Calculated properties

Hg3BeSe4 in I-42m by r²SCAN+rVV10 (remark: no self-trapped carrier was found) => STH binding energy 0.00 eV
Mg3MoO6 in R-3 by r2SCAN meta-GGA => STH binding energy 0.95 eV, hole polaron level above the VBM 2.30 eV
SrSc2S4 in Pnma by r2SCAN meta-GGA (remark: no self-trapped carrier was found) => STH binding energy 0.00 eV
Al4SnC4 in P63mc by r2SCAN meta-GGA (remark: no self-trapped carrier was found) => STH binding energy 0.00 eV
Sr2Ga6O11 in Pnnm by r2SCAN meta-GGA => STH binding energy 1.011 eV, hole polaron level above the VBM 2.27 eV
Tl2HfTe3 in P21/m by r²SCAN+rVV10 (remark: no self-trapped carrier was found) => STH binding energy 0.00 eV
Rb2HgSnTe4 in I-42m by r2SCAN meta-GGA (remark: no self-trapped carrier was found) => STH binding energy 0.00 eV
ordered Mg0.5Hg0.25Cd0.25Se in I-42m by r²SCAN+rVV10 (remark: no self-trapped carrier was found) => STH binding energy 0.00 eV